First-principles data

The (100) face of Ag2Al (P4/nmm, #129) (10.0 Å thick layer) was studied in r²SCAN+rVV10 (remark: doubtful), where its DOS near EF (about ±0.2 eV) equals 0.332 states/eV per atom. Neutral interstitial Mg in BaMg9Al3 (P-1, #2) (cell size N_atoms = 26) was studied in r²SCAN-L, where its DOS near EF (about ±0.4 eV) equals 0.385 states/eV per atom. Ga2AlInSe6 (Cm, #8) was studied in r²SCAN+D3(BJ), where its enthalpy of formation equals -0.76 eV/atom. A Cd substitutional on Ge in germanium disulphide (GeS2) (I-42d, #122) (1 out of 10) was studied in N12 (remark: doubtful: it includes the strain energy of another functional's geometry), where its substitution energy E_sub equals 2.79 eV. Within r2SCAN, a neutral Pd-site vacancy in ScTiPd2 (P4/mmm, #123) (32-atom supercell, referenced to the pure elements) is found to have a defect formation enthalpy ΔHf of 2.10 eV. A neutral Au-site vacancy (10-fold site) in Ti3Au4 (I4/mmm, #139) (cell size N_atoms = 35) was studied in PBEsol, where its DOS near EF (about ±0.4 eV) equals 0.680 states/eV per atom, its spin polarization near EF equals 6.25 %, its total spin moment ms of the cell equals 1.217 μB and its highest spin moment of any atom equals 0.208 μB. Within PBEsol, an Ag substitutional on Ir in TiIr2Al (I4/mmm, #139) (1 out of 16) is found to have a DOS near EF (about ±0.4 eV) of 0.374 states/eV per atom. Within LDA, the (010) face of TiMnSb (Pnma, #62) (5.7 Å thick layer) (remark: doubtful: it includes the strain energy of another functional's geometry) is found to have a surface energy γ of 1.74 J m⁻². The (11-20) surface of InAl4AsSb4 (R3m) (8.7 Å film) was studied in MS1, where its valence band maximum below the vacuum level equals 5.07 eV. Within PBEsol, the (10-10) face of Nb10Ge7 (P-31m, #162) (13.4 Å thick layer) is found to have a surface energy γ of 2.12 J m⁻². The (110) face of ScCoPtGa (F-43m, #216) (4.3 Å thick layer) was studied in PBEsol, where its work function φ equals 3.84 eV. A neutral Mn vacancy in L12 MnPd3 (Pm-3m) (32-atom cell) was studied in r2SCAN, where its DOS near EF (about ±0.4 eV) equals 0.753 states/eV per atom, its spin polarization near EF equals -26.64 %, its total spin moment ms of the cell equals 36.99 μB and its highest spin moment of any atom equals 4.308 μB.